Computed values

Compound & Symmetry & Case & Method & Result \\
\hline
MoSiC2 & P63mc & - & GGA-PBE & mean density of states in a window of roughly ±0.2 eV centred on E$_F$ 0.353 states/eV per atom \\
hexagonal NbWO$_4$ & P$\bar{6}$m2 & - & PBE+D3(BJ) & mean density of states in a window of roughly ±0.2 eV centred on E$_F$ 0.435 states/eV per atom \\
hexagonal AlB$_3$Sb$_4$ & P$\bar{6}$m2 & - & PBE+D3(BJ) & mean density of states in a window of roughly ±0.2 eV centred on E$_F$ 0.320 states/eV per atom \\
tetragonal ordered Sn$_{0.5}$Ge$_{0.5}$ & I$\bar{4}$m2 & (001) plane strained biaxially by +2.4% & r²SCAN & mean density of states in a window of roughly ±0.2 eV centred on E$_F$ 0.095 states/eV per atom; E(ε) − E(0) 8.317 meV/atom; average in-plane normal stress (+ tensile, − compressive) 1.937 GPa \\
ZrNb2PdSi4 & Pm & - & LDA & mean density of states in a window of roughly ±0.2 eV centred on E$_F$ 0.452 states/eV per atom \\
hexagonal LuCuSn & P6$_3$mc & (10$\bar{1}$0) plane strained biaxially by +0.8% & SCAN & mean density of states in a window of roughly ±0.2 eV centred on E$_F$ 0.136 states/eV per atom \\
tetragonal SiWS$_5$ & I4mm & - & GGA-PBEsol & mean density of states in a window of roughly ±0.2 eV centred on E$_F$ 0.453 states/eV per atom \\
CaF2-type NiSi$_2$ & - & -4.5% [001] uniaxial strain, lateral dimensions fixed & RPBE & mean density of states in a window of roughly ±0.2 eV centred on E$_F$ 0.292 states/eV per atom; mean Fermi velocity ⟨v$_F$⟩ 6.507 10⁵ m/s; E(ε) − E(0) 15.04 meV/atom; uniaxial stress (tension positive) -8.350 GPa \\
CuSn3 & P63/mmc & - & r²SCAN & mean density of states in a window of roughly ±0.2 eV centred on E$_F$ 0.554 states/eV per atom \\
monoclinic CoPt$_2$NiAl$_4$ & Pm & - & MS2 & mean density of states in a window of roughly ±0.2 eV centred on E$_F$ 0.291 states/eV per atom \\
tetragonal YScPb & I4/mmm & (001) plane strained biaxially by -0.75% & GGA-PBE & mean density of states in a window of roughly ±0.2 eV centred on E$_F$ 1.345 states/eV per atom; E(ε) − E(0) 1.304 meV/atom; average in-plane normal stress (+ tensile, − compressive) -0.962 GPa \\
Hf3TaS6Se2 & - & sheet, +6% biaxial strain in its plane & PBE+rVV10L & mean density of states in a window of roughly ±0.2 eV centred on E$_F$ 0.426 states/eV per atom \\
orthorhombic ZrPtSi$_2$ & Pmn2$_1$ & (001) plane strained biaxially by -3% & LDA & mean density of states in a window of roughly ±0.2 eV centred on E$_F$ 0.309 states/eV per atom; E(ε) − E(0) 27.50 meV/atom; average in-plane normal stress (+ tensile, − compressive) -9.435 GPa \\
PdAu & R-3m & -1.5% biaxial strain in the (10-10) plane & r2SCAN+rVV10 & mean density of states in a window of roughly ±0.2 eV centred on E$_F$ 0.581 states/eV per atom; mean Fermi velocity ⟨v$_F$⟩ 5.417 10⁵ m/s; E(ε) − E(0) 5.375 meV/atom; average in-plane normal stress (+ tensile, − compressive) -3.609 GPa \\
rhombohedral PdGeO$_2$ & R$\bar{3}$m & +2.4% equibiaxial strain in (0001), other strain components zero & vdW-DF-cx & mean density of states in a window of roughly ±0.2 eV centred on E$_F$ 0.616 states/eV per atom; mean Fermi velocity ⟨v$_F$⟩ 2.581 10⁵ m/s \\
rhombohedral Nb$_3$V$_2$N$_5$ & R$\bar{3}$m & at a pressure of 4 GPa & GGA-PBEsol & mean density of states in a window of roughly ±0.2 eV centred on E$_F$ 0.592 states/eV per atom \\